First-principles data

V5W5Ge2C8 [R3m], no spin / r2SCAN / energy of formation -0.3 eV/atom
Fe2ZnGaAl4 [Pnnm] / r2SCAN / energy of formation -0.1 eV/atom
Ho2O3 [R-3c] / r2SCAN / energy of formation -3.9 eV/atom; vs experiment: Ho2O3 (Ia-3): formation enthalpy = -1883.4 kJ/mol
Ba3Fe4Ni2As6 [C2/m] / r2SCAN / energy of formation -0.7 eV/atom
FeCoAl [P-3m1] / r2SCAN / energy of formation -0.3 eV/atom
CuCoSc2O6 [R3] / r²SCAN+rVV10 / energy of formation -2.4 eV/atom
Y2CoAu [Fm-3m] / PBE / energy of formation -0.4 eV/atom
Sr2FeOsO6 [P-1] / r2SCAN / energy of formation -2.2 eV/atom
AgAuF6 [P21/c] / r²SCAN+rVV10 / energy of formation -1.2 eV/atom
Hf5Pd14 [P4/m] / r2SCAN / energy of formation -0.8 eV/atom
Pd3Au2 [C2/m] / r²SCAN+rVV10 / energy of formation -0.1 eV/atom
NaAu2Ga2 [I4/mmm] / r2SCAN / energy of formation -0.3 eV/atom